First-principles data

MnFe3Co2Ni4 in Pmm2 was studied in DFT (r2SCAN) (remark: doubtful), where its transverse elastic wave velocity in the polycrystal equals 2.692 km s⁻¹ and its Debye characteristic temperature from elastic data equals 400.8 K.
Within DFT-PBEsol, VCo4Ga3 in I4/mmm is found to have a transverse elastic wave velocity in the polycrystal of 3.078 km s⁻¹ and a Debye characteristic temperature from elastic data of 455.1 K.
Within MACE-MPA-0 (machine-learned potential), Co3Pt2Cu7 in P2/m is found to have a transverse elastic wave velocity in the polycrystal of 2.341 km s⁻¹ and a Debye characteristic temperature from elastic data of 337.2 K.
B5P2AsBi2 in P1 was studied in HSE03, where its transverse elastic wave velocity in the polycrystal equals 4.146 km s⁻¹ and its Debye characteristic temperature from elastic data equals 550.8 K.
YLuCu4O8 in I-4 was studied in SevenNet-l3i5 (machine-learned potential), where its transverse elastic wave velocity in the polycrystal equals 2.767 km s⁻¹ and its Debye characteristic temperature from elastic data equals 417.2 K.
Ta3V3FeIr in R3 was studied in DFT (r2SCAN), where its transverse elastic wave velocity in the polycrystal equals 2.942 km s⁻¹ and its Debye characteristic temperature from elastic data equals 398.4 K.
Within MACE-MPA-0 (machine-learned potential), Cs2Rb2RhO4 in Cm is found to have a transverse elastic wave velocity in the polycrystal of 1.508 km s⁻¹ and a Debye characteristic temperature from elastic data of 173.7 K.
Fe3PdPtNi2 in P-1 was studied in EAM (force field), where its transverse elastic wave velocity in the polycrystal equals 1.982 km s⁻¹ and its Debye characteristic temperature from elastic data equals 290.0 K.
Cs2IrCl4Br2 in I4/mmm was studied in DFT-PBEsol, where its transverse elastic wave velocity in the polycrystal equals 1.133 km s⁻¹ and its Debye characteristic temperature from elastic data equals 120.8 K.
Within SevenNet-l3i5 (machine-learned potential), Y6Mg3ZnGa2 in Cm is found to have a transverse elastic wave velocity in the polycrystal of 1.996 km s⁻¹ and a Debye characteristic temperature from elastic data of 229.1 K.
Within SevenNet-l3i5 (machine-learned potential), Ba3Mg3Au6Zn2Cd in C2 is found to have a transverse elastic wave velocity in the polycrystal of 1.155 km s⁻¹ and a Debye characteristic temperature from elastic data of 131.6 K.
La2Zn2CdGa2 in C2/m was studied in DFT (r2SCAN), where its transverse elastic wave velocity in the polycrystal equals 2.149 km s⁻¹ and its Debye characteristic temperature from elastic data equals 252.7 K.
Within MACE-MPA-0 (machine-learned potential), YBi3C6N12 in R3 is found to have a transverse elastic wave velocity in the polycrystal of 2.038 km s⁻¹ and a Debye characteristic temperature from elastic data of 265.7 K.
NaZnCdInS4 in Cm was studied in MACE-MPA-0 (machine-learned potential), where its transverse elastic wave velocity in the polycrystal equals 1.902 km s⁻¹ and its Debye characteristic temperature from elastic data equals 217.7 K.
V3SiGe5 in C2 was studied in PET-MAD-S 1.6 (machine-learned potential), where its transverse elastic wave velocity in the polycrystal equals 4.014 km s⁻¹ and its Debye characteristic temperature from elastic data equals 546.9 K.
Within DFT (r2SCAN), Ti8CuNi2Pt in I4/mmm is found to have a transverse elastic wave velocity in the polycrystal of 2.944 km s⁻¹ and a Debye characteristic temperature from elastic data of 398.1 K.